{"compound": "FeAu", "space_group": "No. 221", "method": "rSCAN", "remark": "not the ground state; doubtful", "mean Fermi velocity [10⁵ m/s]": 2.701}
{"compound": "TiMoN₂", "space_group": "No. 194", "system": "+0.75% shear deformation between [11̄00] and [0001]", "method": "vdW-DF-cx", "density of states within about 0.2 eV of the Fermi level [states/eV per atom]": 0.433}
{"compound": "ScSbSe₃", "space_group": "No. 11", "system": "-0.8% equibiaxial strain in (001)", "method": "HSE06+D3", "lattice constant a [Å]": 6.933, "lattice constant b [Å]": 3.849, "lattice constant c [Å]": 9.861, "density [g/cm³]": 5.095, "mean distance to the nearest neighbour [Å]": 2.665, "shortest distance from Sc to its first shell of neighbours [Å]": 2.699}
{"compound": "Cs₃AuGe₄", "space_group": "No. 59", "system": "-1.2% equibiaxial strain in (001)", "method": "r2SCAN", "calculated smallest direct gap [eV]": 1.198}